Calculated properties

AgCu2O4 (Imma) was studied in r²SCAN, where its average volume per atom equals 12.7 A^3/atom.

Within SevenNet-l3i5 (machine-learned potential), PdTl2F5 (P4/mmm) is found to have an enthalpy of formation of -1.63 eV/atom.

Within r²SCAN, orthorhombic NbHf2TaSi4 (Pmmm, no. 47) is found to have a density of states within about 0.2 eV of the Fermi energy of 0.419 states/eV per atom.

Within LDA, orthorhombic Mn3B4 (Immm, no. 71) is found to have a density of states within about 0.2 eV of the Fermi energy of 0.693 states/eV per atom, a spin polarization around the Fermi energy of 14.45 % and a maximum local spin moment of 1.432 μB. As measured, Mn3B4 (Immm) has an ordered moment of 2.92 μB (powder, for Mn, Mn at 2(c) site, neutron diffraction).

Sr3PtAl2InSi2 (Amm2) was studied in r²SCAN, where its enthalpy of formation equals -0.57 eV/atom.

hexagonal TaP2 (P6/mmm, no. 191) was studied in LDA, where its enthalpy of formation equals 0.13 eV/atom.

Within GLLB-SC, monoclinic CuInBr4 (C2/m, no. 12) (+2.4% equibiaxial strain in (100), other strain components zero) is found to have a computed direct band gap of 2.208 eV.

HfTiV2N4 (Pmm2) (+1.6% uniaxial strain along [001]) was studied in GFN1-xTB (tight binding), where its average volume per atom equals 8.7 A^3/atom.

SnGeSi10 (P3m1) was studied in SevenNet-0 (machine-learned potential), where its average volume per atom equals 21.6 A^3/atom.

Within PBEsol, tetragonal V4Fe4Zn3Cu (I4mm, no. 107) is found to have a density of states within about 0.4 eV of the Fermi energy of 0.698 states/eV per atom, a spin polarization around the Fermi energy of -0.27 % and a maximum local spin moment of 0.258 μB.

Within r²SCAN, tetragonal LaY3Ag2 (P4/mmm, no. 123) (+1.2% uniaxial strain parallel to [110]) is found to have a mean strain normal to the load axis of -0.381 %.

rhombohedral MoVS4 (R3m, no. 160) was studied in rev-vdW-DF2, where its average volume per atom equals 17.3 A^3/atom.